First-principles data

CuSi2P3 (Imm2) by r2SCAN meta-GGA -> mean Bader effective charge Q_B of Cu 0.28 e, mean Bader effective charge Q_B of Si 2.06 e, mean Bader effective charge Q_B of P -1.47 e
Cs2CdCr4O14·2H2O (P-1) by r2SCAN meta-GGA -> mean Bader effective charge Q_B of Cs 0.93 e, mean Bader effective charge Q_B of Cd 1.47 e, mean Bader effective charge Q_B of Cr 2.19 e, mean Bader effective charge Q_B of O -0.91 e, mean Bader effective charge Q_B of H 0.64 e
FeRh4In3 (P4/mmm) by r2SCAN meta-GGA -> mean Bader effective charge Q_B of Fe 0.73 e, mean Bader effective charge Q_B of Rh -0.68 e, mean Bader effective charge Q_B of In 0.67 e
ordered Ba0.625Sr0.375 (Cmmm) by r2SCAN meta-GGA -> mean Bader effective charge Q_B of Ba 0.17 e, mean Bader effective charge Q_B of Sr -0.28 e
CsNa2Be6(BO3)5 (C2) by r2SCAN meta-GGA -> mean Bader effective charge Q_B of Cs 0.91 e, mean Bader effective charge Q_B of Na 0.89 e, mean Bader effective charge Q_B of Be 1.76 e, mean Bader effective charge Q_B of B 2.42 e, mean Bader effective charge Q_B of O -1.69 e
CsPbInSe3 (Cmcm) by r2SCAN+rVV10 -> mean Bader effective charge Q_B of Cs 0.81 e, mean Bader effective charge Q_B of Pb 0.95 e, mean Bader effective charge Q_B of In 1.05 e, mean Bader effective charge Q_B of Se -0.94 e
Ir2MnGa (P4/mmm) by r2SCAN meta-GGA -> mean Bader effective charge Q_B of Ir -0.91 e, mean Bader effective charge Q_B of Mn 0.98 e, mean Bader effective charge Q_B of Ga 0.83 e
Fe2VGe (Fm-3m) by r2SCAN meta-GGA -> mean Bader effective charge Q_B of Fe -0.24 e, mean Bader effective charge Q_B of V 0.93 e, mean Bader effective charge Q_B of Ge -0.44 e
CoO(SO4) (C2/c) by r2SCAN+U -> mean Bader effective charge Q_B of Co 1.83 e, mean Bader effective charge Q_B of S 4.08 e, mean Bader effective charge Q_B of O -1.18 e
Pt3Cu3Zn2 (Pmmm) by r2SCAN meta-GGA -> mean Bader effective charge Q_B of Pt -0.64 e, mean Bader effective charge Q_B of Cu 0.23 e, mean Bader effective charge Q_B of Zn 0.61 e
SrPtIrO6 (P312) by r2SCAN meta-GGA -> mean Bader effective charge Q_B of Sr 1.71 e, mean Bader effective charge Q_B of Pt 1.71 e, mean Bader effective charge Q_B of Ir 2.20 e, mean Bader effective charge Q_B of O -0.94 e
AuIrSe4 (P2/m) by r2SCAN meta-GGA -> mean Bader effective charge Q_B of Au 0.15 e, mean Bader effective charge Q_B of Ir 0.26 e, mean Bader effective charge Q_B of Se -0.10 e